DFT results

α-cristobalite SiO$_{2}$(101) slab with 4.9 single Si–OH groups per square nanometer of surface, reaction O-H* + SiF4 → O-SiF3* + HF (first ligand exchange), 1.63 nm² supercell by transition-state theory on HSE06-D3(BJ)//r2SCAN+rVV10 (remark: r2SCAN+rVV10 missed its lab check on barriers) → log10 of the pseudo-first-order rate constant (s⁻¹) for reaction of a free site with the gas at 1 Torr and 100 °C -6.7, log10 of the pseudo-first-order rate constant (s⁻¹) for reaction of a free site with the gas at 1 Torr and 200 °C -5.2, log10 of the pseudo-first-order rate constant (s⁻¹) for reaction of a free site with the gas at 1 Torr and 300 °C -4.2, log10 of the pseudo-first-order rate constant (s⁻¹) for reaction of a free site with the gas at 1 Torr and 400 °C -3.5, log10 of the rate constant (s⁻¹) for reaction from the adsorbed state at 100 °C 0.4, log10 of the rate constant (s⁻¹) for reaction from the adsorbed state at 200 °C 2.6